First-principles data

NH2/NH-terminated amorphous Si3N4 (4.3 NH2/nm², 4.3 NH/nm²), reaction N-H* + HfCl4 → N-HfCl3* + HCl at a full inhibitor layer of butylamine (bound by BuNH2 → C4H11N*; 1.7 per nm²), 1.16 nm² surface unit cell, gas-phase pressure of 10 Pa; transition-state theory on HSE06-D3(BJ)//r2SCAN+rVV10 (remark: not checked against measurements; its edge-sharing tetrahedra may be unusually reactive; no saddle was found; one patch of a glass that a learned potential made; the products lie above the transition state; the slab has a lower form; with estimated vibrations); log10(r_net / s⁻¹) per site at 150 °C, competing reactions neglected: 3.3; log10(r_net / s⁻¹) per site at 250 °C, competing reactions neglected: 4.1; log10(r_net / s⁻¹) per site at 350 °C, competing reactions neglected: 4.1
amorphous In-Zn-O with In:Zn = 1:5, nearest metal to an H on metal at interstitial H (charge -1); r2SCAN ΔSCF (remark: not checked against measurements; a learned potential made the glass; without the cell's charged background, about 0.2 eV higher per unit of positive charge; most sites probably have a lower form); Zn 2p BE shift vs. the defect-free film's Zn mean (average of 8 Zn sites): 0.16 eV; lowest Zn 2p binding energy shift among 8 Zn sites with respect to the Zn average in the defect-free film: -0.36 eV; Zn 2p BE shift vs. the defect-free film's Zn mean (highest of 8 sites occupied by Zn): 0.67 eV
amorphous multicomponent oxide with In, Ga and Zn cations in a mole ratio of 2:1:2, Ga atom (bonded to 4 O; to 5 O without the defect; 2.49 Å from the defect) at an O vacancy (charge 0; the missing O was bonded to 2 In, 1 Ga and 1 Zn; nearest metals Zn at 1.5 Å, In at 1.9 Å, Ga at 2.5 Å, In at 2.6 Å and Zn at 3.1 Å); r²SCAN (remark: such values missed their lab check; a learned potential made the glass); ⁷¹Ga C_Q: -25.4 MHz; EFG asymmetry parameter η: 0.71
zinc-blende AlSb, Ge-for-Sb substitution, q = -1, without phonon-carrier scattering; HSE06 (partly with r2SCAN force constants) + T-matrix and Boltzmann transport (remark: the same calculation in r2SCAN missed its lab check on dopants that give free carriers; the defect's scattering is probably a little low); n_defect for a 10% reduction in κ_L at room temperature: 1.4e+19 cm^-3; n_defect for a 50% reduction in κ_L at room temperature: 2.6e+20 cm^-3
oxidative addition RhCl(CO)2(g) + CH4(g) → RhH(CH3)Cl(CO)2(g); PW6B95-D3(BJ)//ωB97X-D3(BJ) (remark: the same calculation in ωB97M-V missed its lab check on activation energies); activation enthalpy at 298 K relative to the separated reactants on the singlet surface: 72.4 kJ mol⁻¹
gas-phase dissociation SnH3(NHtBu)⁻ → SnH3 + NHtBu⁻; ωB97M-V//ωB97X-D3(BJ) (remark: not checked against measurements; the ion is at best metastable); dissociation energy (T = 0 K): 1.84 eV
NiSi(111) slab with one Ru atom substituted at the Si site 4.9 Å below its Ni/Si-terminated surface, indices refer to a cell with b < a < c; RPBE on rescaled rev-vdW-DF2 geometries (remark: the same calculation in rev-vdW-DF2 missed its lab check on pure metals); substitution energy E_sub (Ru on the Si site, elemental solid reference states): 2.26 eV
Os (space group P63/mmc), free-standing 0.73 nm diameter [0001] nanowire, 13 atoms per repeat, 300 K, current along the wire; r²SCAN (remark: not checked against measurements; magnetic here, unlike the bulk, perhaps spuriously; functionals differ widely on its moments; a lower magnetic state may have been missed); ballistic conductance at -0.2 eV relative to the Fermi level: 4.70 G₀; ballistic conductance at -0.1 eV relative to the Fermi level: 5.28 G₀; ballistic conductance at +0.1 eV relative to the Fermi level: 6.33 G₀; ballistic conductance at +0.2 eV relative to the Fermi level: 7.25 G₀
CO adsorbed on bare Cu2O(111), coverage 0.81 per nm², intact; r2SCAN+rVV10 (remark: distant slab atoms move, so it may depend on the cell's size; the surface is metastable, as it has a lower form); energy cost of deforming the surface to its adsorbed geometry: 0.29 eV; adsorbate deformation energy: 0.00 eV; interaction energy of the deformed adsorbate and surface: -1.88 eV; nonlocal dispersion contribution to the adsorption energy: -0.11 eV; ΔZPE of adsorption: 0.07 eV; largest harmonic wavenumber of the adsorbed species: 2144 1/cm
amorphous InGaZnO4 with a low mass density of 4.75 g cm⁻³, Ga atom (bonded to 4 O; 3.59 Å from the defect) at an O vacancy holding two H (charge 0; as two H on metals; the missing O was bonded to 2 In, 1 Ga and 1 Zn; nearest metals In at 2.0 Å, Ga at 2.3 Å, In at 2.5 Å, Zn at 2.5 Å and Zn at 3.4 Å); HSE06 on r2SCAN geometries (remark: such values missed their lab check; a learned potential made the glass); ⁷¹Ga C_Q: 23.8 MHz
electron-impact ion-pair formation from gas-phase OsO3 giving OsO2⁺ and O⁻; B2GP-PLYP-D3(BJ)//ωB97X-D3(BJ) (remark: not checked against measurements); thermochemical threshold at 0 K: 14.80 eV
zinc-blende Si0.5Ge0.5, F in an interstitial position, ordered compound, not a random alloy, M_tot(q = +1) = 0 μB, M_tot(q = 0) = 1 μB; HISS (remark: the same atoms are lower as another defect; one charge is never the lowest (negative U); this method missed its lab check); E(+/0) - E_VBM: 1.08 eV; donor ionization energy (+/0): 0.27 eV
Sb + Ir system (two neutral atoms in free space), most stable electronic state found within the spin-unrestricted approach; scalar-relativistic r2SCAN; mean-square total spin ⟨S²⟩ at a distance of 0.4 Å: 0.00; mean-square total spin ⟨S²⟩ at a distance of 0.45 Å: 0.00; mean-square total spin ⟨S²⟩ at a distance of 0.5 Å: 2.01; mean-square total spin ⟨S²⟩ at a distance of 0.6 Å: 1.00; mean-square total spin ⟨S²⟩ at a distance of 0.7 Å: 2.01; mean-square total spin ⟨S²⟩ at a distance of 0.8 Å: 2.01
AlHF2 adsorbed on the Al-terminated Al3Ta(110) surface; rev-vdW-DF2 (remark: this method missed its lab check on binding energies); free energy of adsorption with harmonic vibrational contributions at 200 °C and 10 Pa: -0.78 eV; free energy of adsorption with harmonic vibrational contributions at 300 °C and 10 Pa: -0.51 eV; free energy of adsorption with harmonic vibrational contributions at 400 °C and 10 Pa: -0.25 eV
single O adatom on the Ir(111) surface; r2SCAN+rVV10; shortest adatom–Ir bond length at the saddle point of the hop with the lowest activation energy: 1.96 Å; vertical distance above the clean surface's outermost atom at the saddle of the minimum-barrier hop: 1.49 Å; atoms-in-molecules (AIM) charge at the saddle point of the minimum-barrier hop: -0.77 e; adatom local spin magnetic moment, magnitude, by Hirshfeld analysis at the saddle of the minimum-barrier hop: 0.00 Bohr magnetons
the reaction CH3CHCH* → CH3CCH* + H* on W(110); rev-vdW-DF2 (remark: this method missed its lab check; the saddle is mainly another motion than the bond's breaking); activation barrier relative to the adsorbed reactant: 0.05 eV
amorphous HfO2 on amorphous InGaZn4O7, O atom (bonded to 3 Zn at 1.92 to 2.22 Å and 1 Hf at 2.17 Å; 3.3 Å from the defect's centre; 1.2 Å into the amorphous InGaZn4O7 from the interface) at an O vacancy with added 2 H (charge +2; 0.1 Å into the amorphous InGaZn4O7 from the interface) in a stack; HSE06 ΔSCF (remark: atoms' shifts narrowly missed their lab check; one small model of the interface; includes a wider rearrangement of the stack); O 1s CLS vs. the same atom with the defect absent: 0.37 eV
amorphous HfO2 with a surface OH density of 6.7 nm⁻², C atom (bonded to 3 H and Al; C-Al 1.99 Å) of intact adsorbed AlMe3, adsorption density 0.84 nm⁻²; HSE06 ΔSCF on r2SCAN+rVV10 geometries (remark: not checked against measurements; one small patch, and a learned potential made the glass; a bond of the surface opens); chemical shift of the carbon 1s binding energy relative to carbon bound to 3 H and Al in vapour-phase trimethylaluminium: -1.45 eV
bixbyite In2O3(111) with a bridging hydroxyl coverage of 3.4 OH/nm², reaction O-InMe2* + H2O → O-InMe(OH)* + CH4 (co-reactant's ligand exchange; following O-H* + InMe3 → O-InMe2* + CH4; the grafted In is bonded to one O and one OH of the surface), surface cell area 1.78 nm²; transition-state theory on RPBE//r2SCAN+rVV10 (remark: r2SCAN+rVV10 missed its lab check on barriers; a higher saddle may lie on the way; the barrier may be largely the molecule's release from another site); log10 of the number of barrier crossings per second per free site from the gas at 1 Torr, 200 °C: -6.0; log10 of the number of barrier crossings per second per free site from the gas at 1 Torr, 300 °C: -4.6; log10 of the number of barrier crossings per second per free site from the gas at 1 Torr, 400 °C: -3.5; base-10 logarithm of the rate constant (s⁻¹) at 100 °C, with the adsorbed state as the initial state: -2.7; base-10 logarithm of the rate constant (s⁻¹) at 200 °C, with the adsorbed state as the initial state: 0.7; base-10 logarithm of the rate constant (s⁻¹) at 300 °C, with the adsorbed state as the initial state: 2.9
bare RuAl(110), surface Ru atom (bonded to 6 Al and 4 Ru, and to F of the adsorbate; level with the adsorbate-free surface's top heavy atom; one of 2 alike) beside reacted SiF4 (split into F3Si (on Ru) and F (on Al and Ru)), coverage 1.00 per nm²; r2SCAN on r2SCAN+rVV10 geometries (remark: other products may be lower); net Bader charge of the ruthenium atom in the ground state: -1.46 e; Bader charge of Ru with the core hole (hole charge included): -1.34 e
Si(100)-(2×1), with one H on each dimer atom, carrying the product of Si-H* + RuCpEt(CO)2 → Si-RuEt(CO)2* + CpH, H2 adsorbed, 1.18 nm² cell; rev-vdW-DF2//r2SCAN+rVV10 (remark: not checked against measurements; includes a rearrangement of the surface); ΔE_ads for the molecularly adsorbed state (negative = stable): -0.70 eV
clean Co(0001), Mo atom (bonded to 5 Cl, and to 4 Co of the surface) of intact adsorbed MoCl5, adsorption density 1.19 nm⁻²; RPBE ΔSCF on r2SCAN+rVV10 geometries (remark: its lab check passed, but had no case like this; its calibration, in a metal, may not carry over; at best metastable, as a reacted form is lower; about the mean of a spin-split line; may include a change of magnetic state; less sure for a transition metal in a compound); Mo 3d5/2 binding energy (referenced to the Fermi level, calibrated to one measured line): 228.31 eV
P-doped amorphous SiO2 (PSG) with eight Si atoms for every P atom (simulation cell Si32P4O74), reaction P=O + NH3 → P(NH2)-OH of one molecule with one P=O bond, at one 1.45 Å bond picked for a low transition state and for a low product, with the attacked P bonded to 4 O, and the double bond's O to 1 P; r2SCAN+rVV10 (remark: the glass is a bond-switching model; other bonds change too); ZPE correction to the energy of the unreacted molecule next to the bond (relative to the free gas and bare glass): 0.18 eV
CH2C(O)CHC(C)O* → CH2C(O)CHCO* + C* on Ru(0001); harmonic transition-state theory on rev-vdW-DF2 (remark: this method missed its lab check on barriers); log10 of the forward rate coefficient in s⁻¹ at 200 °C: 5.3; log10 of the forward rate coefficient in s⁻¹ at 300 °C: 6.8; log10 of the forward rate coefficient in s⁻¹ at 400 °C: 7.9; lg(k_rev/s⁻¹) at 300 °C, site-normalised, unit coverages: 2.4